Calculated properties

InBNAs [R3m], [1-100]–[0001] shear strain: +3% by WC -> theoretical energy band gap 0.0 eV
Y3RuAl3Sn2 [P-62m], lattice parameters set to Sc3RuAl3Sn2 values by r²SCAN -> ρ_ph(300 K) in the ab plane 69.75 uOhm cm, ρ_ph(300 K) along c 46.46 uOhm cm, e-ph coupling constant 0.293, electron MFP at 300 K 6.817 nm